First-principles data

compound & symmetry & case & functional & average outward breathing displacement of the defect's nearest neighbours [Å] & greatest distance moved by any host atom [Å] \\
\hline
Sc6PtBi2 & P31m & neutral Pt-on-Bi antisite, 27-atom cell & DFT (r2SCAN) & -0.202 & 0.409 \\
monoclinic MgO$_{4}$SnZn & Cm, monoclinic & neutral Mg vacancy defect (6-fold site), 28-atom cell & DFT (r2SCAN) & 0.146 & 0.213 \\
trigonal Mo$_{2}$N$_{6}$V$_{3}$Zr & P3m1, trigonal & neutral vanadium vacancy defect (site 2 of 3), 48-atom cell & DFT (r2SCAN) & 0.056 & 0.176 \\
orthorhombic MgSeTe$_{3}$Zn$_{3}$ & Pmm2, orthorhombic & neutral Te vacancy defect (next to 4 Zn), 32-atom cell & hybrid DFT (HSE06) & -0.052 & 0.905 \\